Simulation summary

Formula & Symmetry & Case & Functional & Remark & Result \\
\hline
added Ag atom in a-SiCN:H (H content 21 at.%) & - & charge q = +1, E$_{F}$ − E$_{VBM}$ = E$_{g}$/2, mean of the per-cell minimum-energy sites & PBEsol on r2SCAN geometries & not checked against measurements; the glass is a bond-switching model; the guest binds to a flaw of the glass in some cells; the glass settled further in some cells & heat of solution relative to bulk Ag 1.59 eV; formation energy with μ_Ag set to the energy of an isolated Ag atom -1.50 eV \\
*CH$_{3}$CH(CH$_{3}$)OH → *CH$_{3}$CH(CH$_{2}$)OH + *H on Rh(111) predosed with chlorine to 6.0 atoms nm⁻² & - & lateral cell area: 1.01 nm² & r2SCAN+rVV10//rev-vdW-DF2 & the same calculation in rev-vdW-DF2 missed its lab check on clean surfaces' barriers; the slab's lower magnetic state isn't used & reaction barrier measured from the adsorbed reactant 0.84 eV; transition-state destabilisation relative to the clean surface, both energies referenced to the gas (positive = less stable) 0.15 eV \\
α-cristobalite SiO2(101) with 4.9 single silanols per nm² & - & gain peak (mostly the antisymmetric C-H stretch of CH3 bonded to C) in the infrared difference spectrum (after less before, reacting groups only, field normal to the surface, 20 cm-1 line width) of the step O-MoCl4* + AlEt3 → O-MoEtCl3* + AlEt2Cl (earlier: MoCl5 binds at O-H and loses Cl as HCl), 1.6 nm² cell & r2SCAN+rVV10 & such values missed their lab check in r2SCAN+rVV10; the product may have lower forms & harmonic vibrational frequency 3083 cm^-1 \\
calcium- and zirconium-codoped wurtzite AlN, with 16.7% and 16.7% of cation sites occupied, respectively & - & (0001) film with ε$_{xx}$ = ε$_{yy}$ = -1% in the film plane, one Al$_{32}$Ca$_{8}$Zr$_{8}$N$_{48}$ SQS supercell, all dipoles reversed together via the layered hexagonal structure & r2SCAN & the same calculation in r2SCAN+rVV10 missed its lab check; real films switch at far lower fields & forward intrinsic coercive field (maximum-slope estimate from the switching path) 31.0 MV/cm; ideal coercive field from the steepest point of the switching energy profile, backward 33.4 MV/cm \\
B3 AlAs & - & Be on the Al site complexed with Si on the Al site, charge 0, atom: As with 1 Be at 2.35 Å, 1 Si at 2.38 Å and 2 Al at 2.49 Å, 2.4 Å from the defect & HSE06 ΔSCF on r2SCAN geometries & such values missed their lab check; one k-point can split like atoms by about 0.3 eV & As 3d core-level shift relative to the perfect crystal 0.24 eV \\
Ba,Ta-codoped polar orthorhombic Hf$_{0.5}$Zr$_{0.5}$O$_{2}$ (Pca2₁) with 3.12% Ba and 6.25% Ta on the cation sites & - & zero stress, single Zr$_{15}$Hf$_{14}$Ta$_{2}$BaO$_{64}$ SQS, single domain, axis 1 ∥ long axis, axis 3 ∥ P (fluorite reference) & r2SCAN & not checked against measurements & stiffness coefficient C11 332 GPa; stiffness coefficient C22 377 GPa; stiffness coefficient C33 361 GPa; stiffness coefficient C23 126 GPa; stiffness coefficient C13 96 GPa; stiffness coefficient C12 131 GPa \\
amorphous 1:1:2 indium-gallium-zinc oxide & - & Zn atom (neighbours O at 2.00, 2.07, 2.15 and 2.34 Å; H at 1.64 Å; nearest metal In at 3.02 Å; 1.64 Å from the defect) at an O vacancy holding one H (charge -1; as H on metal; the missing O was bonded to 1 In and 3 Zn; nearest metals Zn at 1.7 Å, In at 1.8 Å, Zn at 2.2 Å, Zn at 2.5 Å and Zn at 3.5 Å) & r2SCAN & not checked against measurements; a learned potential made the glass; it may ionize in a larger cell; metals trap two of the electrons, and in HSE06 such forms are almost never as stable as charge +1; without the cell's charged background, about 0.2 eV higher per unit of positive charge; with the core hole its sign may differ & initial-state Zn 1s core-level shift (CLS) from the mean Zn binding energy in the defect-free film 0.44 eV; ΔE$_{B}$(Zn 1s, initial state) with respect to the same site in the defect-free cell 0.37 eV \\
C_O + F near the interface of amorphous SiO$_{2}$ on amorphous InGaZnO$_{4}$ & - & 5.4 Å into the a-InGaZnO$_{4}$ from interface 1 & HSE06 & one site in one model & M$_{tot}$ (spin) for charge state +5 0.00 Bohr magnetons \\
hafnon (HfSiO$_{4}$) & - & C on the Hf site & DD-RSH-CAM & the carriers may be the host's own; a charge may not be stable & transition level ε(2+/4+) measured from the VBM 1.58 eV; transition level ε(2+/4+) measured down from the CBM 7.31 eV; transition level ε(+/2+) measured from the VBM 1.90 eV; transition level ε(+/2+) measured down from the CBM 6.99 eV \\
amorphous In-Ga-Zn oxide (In:Ga:Zn = 10:1:1) & - & O atom (bonded to 4 In; 2.46 Å from the defect) at an O vacancy (charge +2; the missing O was bonded to 3 In; nearest metals In at 1.8 Å, In at 2.4 Å, In at 2.5 Å, In at 3.2 Å and In at 3.3 Å) & LAK on r2SCAN geometries & such values missed their lab check; a learned potential made the glass; the sign means little, as η is near 1 & ¹⁷O quadrupolar coupling constant C_Q 1.73 MHz \\
wurtzite AlN & - & Hf on the Al site complexed with a native N interstitial, charge +1, spin 1/2, about C1 symmetry, nucleus: N with 1 N at 1.34 Å, 1 Al at 1.80 Å and 1 Hf at 2.05 Å, part of the defect and with the most spin & HSE06 & - & smallest-magnitude principal value of the ¹⁴N hyperfine tensor -5.24 MHz; intermediate-magnitude principal value of the ¹⁴N hyperfine tensor -6.86 MHz; ¹⁴N HFC tensor principal value of greatest magnitude 82.1 MHz; core polarisation term of the ¹⁴N isotropic HFCC -29.2 MHz \\
baddeleyite-type HfO$_{2}$ & - & Sn on the Hf site complexed with a Cu interstitial defect, charge -1, atom: O with 2 Hf at 1.97 to 2.10 Å and 1 Sn at 2.22 Å, 2.2 Å from the defect & HSE06 ΔSCF on r2SCAN geometries & such values missed their lab check & oxygen 1s core-electron binding energy minus its value at the same site in the defect-free lattice -0.86 eV; O 1s core-level shift with respect to the site-averaged pristine bulk value -1.12 eV \\
GaAs & F-43m & P on As's site at the As core of the 90° Shockley partial, Burgers vector 1/6⟨112⟩, line along ⟨110⟩, glide plane (111), core structure: glide set, with the double-period reconstruction, one defect per 16.0 Å of line & r2SCAN & - & d$_{NN}$(P) at the dislocation core, q = 0 2.32 Å; q_Löwdin(P) at the dislocation core, defect charge q = 0 -0.07 e; distance of the lowest-energy site from the dislocation core centre, charge state 0 4.4 Å; excess Voronoi volume, in the undecorated dislocation core, of the lowest-energy site for defect charge 0 -6.0 % \\
luzonite Ga3AlAs4 & P-43m & Zn on Ga's site, an ordered alloy, in the growth that favours it most, with chemical potentials relative to the elements of -0.22 eV for Zn and -0.68 eV for Ga & r2SCAN with HSE06 band edges + a hydrogenic model with r2SCAN's band mass & not checked against measurements & formation energy E$_{f}$ of the defect with charge 0 for a Fermi level at the top of the valence band 0.64 eV \\
gas-phase abstraction by NH$_{2}$ from Sc(N(CH$_{3}$)$_{2}$)3, giving Sc(CH$_{3}$NCH$_{2}$)(N(CH$_{3}$)$_{2}$)2 + NH$_{3}$ & - & - & PW6B95-D3(BJ)//ωB97X-D3(BJ) & the same calculation in ωB97M-V missed its lab check on activation energies; the saddle lies below the separated products & Δ‡H at 298 K (doublet PES, referenced to separated reactants) -130.3 kJ/mol \\
4H-SiC & P6$_{3}$mc & native C interstitial complexed with a native C interstitial, minimum-energy configuration at every charge state & HSE06 & not checked against measurements & relaxation volume ΔV$_{rel}$ of the 0 charge state 21.4 Å^3; rate of change of formation energy with (001) in-plane biaxial tensile strain at charge 0 -783 meV/%; strain derivative of the defect formation energy for uniaxial stress along [100] (tensile strain positive), charge state 0, minimum over defect orientations -451 meV/%; dE_f/dε for uniaxial stress ∥ [100] (ε > 0 in tension, q = 0, max. over orientations) -27 meV/% \\
Si(111), with one OH on each top Si atom & - & Cl atom (in Cl3Zr; bonded to Zr; one of 3 alike) of reacted ZrCl4 (split into Cl3Zr (on O) and Cl (with no bond to the surface)), coverage 0.87 per nm² & PBEsol ΔSCF on r2SCAN+rVV10 geometries & not checked against measurements; an idealized termination; other products may be lower & Cl 2p3/2 binding energy shift relative to Cl bonded to Zr in gas-phase ZrCl$_{4}$ -2.85 eV \\
gaseous TeCl(NiPr2) & - & name: chloro(diisopropylamido)tellurium & r2SCAN-D4//ωB97X-D3(BJ) & not checked against measurements & IP_vert 7.77 eV; electron affinity (vertical) 0.25 eV; EA (adiabatic) 1.61 eV; vertical detachment energy (VDE) of the anion 2.77 eV \\
Co(CH$_{2}$CHCH$_{2}$)(CO)$_{3}$ + SiCl$_{4}$ → CoCl(CO)$_{3}$ + SiCl$_{3}$CH$_{2}$CHCH$_{2}$ TS (ligand exchange, gas phase) & - & S = 0 pathway, step 1 of 2 & ωB97X-D3(BJ) & - & r(Si–C) for the bond made in the reaction 3.29 Å; Si-C Mayer bond order (bond formed by the reaction) 0.02 \\
dissociation of adsorbed CH$_{2}$CH(CH)O into adsorbed CHCH(CH)O and H on Ir(100) & - & - & harmonic transition-state theory on r2SCAN+rVV10//rev-vdW-DF2 & the same calculation in rev-vdW-DF2 missed its lab check on barriers & log₁₀ of the forward rate constant k$_{f}$ (s⁻¹) at 200 °C 7.1; log₁₀ of the forward rate constant k$_{f}$ (s⁻¹) at 300 °C 8.2; log₁₀ of the forward rate constant k$_{f}$ (s⁻¹) at 400 °C 9.0; log₁₀(k_−1/s⁻¹), reverse step, per site with θ = 1 for each reacting adsorbate, T = 300 °C 6.1 \\
gas-phase dissociative electron attachment e⁻ + Sb(OH)(OiPr)2 → Sb(OiPr)2⁻ + OH & - & - & ωB97M-V//ωB97X-D3(BJ) & not checked against measurements & 0 K thermochemical limit for the reaction 2.53 eV \\
HNMe2 adsorbed on bare zinc-blende ZnS(110) & - & undissociated, 0.82 molecules/nm² & HSE06-D3//r2SCAN+rVV10 & the same calculation in r2SCAN+rVV10 missed its lab check & adsorption energy, defined as E(adsorbate/surface) − E(surface) − E(free adsorbate) -1.47 eV \\
gallium- and lanthanum-codoped wurtzite AlN, with 16.7% and 16.7% of cation sites occupied, respectively & - & cell relaxed to zero stress, single Al$_{32}$Ga$_{8}$La$_{8}$N$_{48}$ SQS, all units switched together via the layered hexagonal phase & LDA & not checked against measurements & polarisation switching barrier 302.0 meV per formula unit; E$_{reversed}$ − E$_{initial}$ (dopants fixed in place) 5.7 meV per formula unit; switched charge density along c divided by two (P$_{s}$) 123.0 μC/cm² \\
SiO$_{2}$ layer on the (001) surface of silicon & - & Si dangling bond (backed by three O) with Sb in place of the Si (charge 0; 3.0 Å into the amorphous SiO2 from the interface; nearest its centre are Sb at 0.0 Å, O at 1.9 Å and O at 1.9 Å) in a stack & PBEsol on HSE06 geometries & atoms' shifts narrowly missed their lab check; one small model of the interface & defect-induced initial-state O 1s core-level shift for one atom 3.9 Å from the defect center 0.06 eV; defect-induced initial-state O 1s core-level shift for one atom 4.1 Å from the defect center -0.10 eV \\
bare InP(110) & - & O atom (in O3Ru; bonded to Ru, and to P of the surface) of reacted RuO4 (split into O3Ru (on In and P) and O (on In and P)), coverage 0.68 per nm² & PBEsol ΔSCF on r2SCAN+rVV10 geometries & not checked against measurements; other products may be lower & O 1s binding energy shift relative to O bonded to Ru in gas-phase RuO$_{4}$ -3.20 eV \\
ordered Hf$_{0.5}$Zr$_{0.5}$O$_{2}$ & Pc & Sr on the Hf site complexed with W on the Hf site, polar orthorhombic phase, Hf and Zr in alternate (001) planes, charge +1, spin 1/2, about C1 symmetry, nucleus: O with 1 O at 2.08 Å, 2 Zr at 2.20 to 2.33 Å and 2 Hf at 2.21 to 2.24 Å, 2.08 Å from the atom with the most spin & PBEsol on HSE06 geometries & this charge is never the stable one & ¹⁷O isotropic hyperfine coupling constant -51.1 MHz; ¹⁷O dipolar hyperfine coupling T (A∥ = a$_{iso}$ + 2T) -54.5 MHz; C$_{Q}$(¹⁷O) -4.93 MHz; Voronoi spin population of the atom 0.343 electrons \\
B4 ZnO & - & Al on the Zn site complexed with Cu on the Zn site, charge +1, Cs symmetry, local vibrational mode: the 6th highest of 7, in a phonon gap & r2SCAN & - & mode kinetic energy fraction on the defect Al 0.31; fraction of the mode's kinetic energy on an O atom 1.79 Å from the defect's Al (larger fraction of 2 such atoms) 0.12; kinetic energy distribution (KED) fraction for the more weakly contributing of 2 O atoms located 1.79 Å from the defect Al 0.11; fraction of the mode's kinetic energy on one O atom 1.80 Å from the defect Al atom 0.08; fraction of the mode's kinetic energy on one O atom 1.77 Å from the defect Al atom 0.04; angle between the c axis and the displacement of the defect Al atom 73 degrees \\
wurtzite GaN & - & Ge on the Ga site complexed with a N vacancy defect, charge +1, spin 1/2, about C3v symmetry, nucleus: Ga with 4 N at 1.94 to 1.97 Å, 3.23 Å from the atom with the most spin, mean of 3 alike & DD-PBE0 on HSE06 geometries & - & nuclear quadrupole coupling constant (NQCC) of gallium-69 11.4 MHz; Voronoi spin population of the atom 0.008 electrons \\
bare monoclinic ZrO2(-111) & - & Br atom (bonded to H, and to Zr of the surface) of intact adsorbed HBr, coverage 0.75 per nm² & HSE06 ΔSCF on r2SCAN+rVV10 geometries & not checked against measurements; at best metastable, as a reacted form is lower & Br 3d5/2 binding energy shift relative to Br bonded to H in gas-phase HBr -0.56 eV \\
amorphous oxide of In and Zn in the atomic ratio 1:2 & - & Zn atom (bonded to 4 O; 2.38 Å from the defect) at interstitial H (charge -1; as a hydroxyl; nearest metals Zn at 2.4 Å, Zn at 2.4 Å, In at 2.6 Å, In at 2.7 Å and Zn at 2.7 Å) & r2SCAN & such values missed their lab check; a learned potential made the glass; it may ionize in a larger cell; metals trap two of the electrons, and in HSE06 such forms are almost never as stable as charge +1; includes a lasting rearrangement of the glass & ⁶⁷Zn NQCC (C_Q) -21.9 MHz; asymmetry η$_{Q}$ of the quadrupole coupling tensor 0.53 \\
gaseous PdF(hfac) & - & name: fluoro(hexafluoroacetylacetonato)palladium & B2GP-PLYP-D3(BJ)//ωB97X-D3(BJ) & not checked against measurements & electron affinity (vertical) 2.80 eV; EA (adiabatic) 3.34 eV; vertical detachment energy (VDE) of the anion 4.33 eV \\
ZrCl$_{4}$ adsorbed on Cu(100) with 0.5 ML Cl in fourfold hollow sites, c(2×2) & - & undissociated, 0.99 molecules/nm² & rev-vdW-DF2 & not checked against measurements & adsorption energy, defined as E(adsorbate/surface) − E(surface) − E(free adsorbate) -0.39 eV \\